r2SCAN run on SrCa3Pd4Cu2Ge6 (Cm) finished: volume = 20 Å³ per atom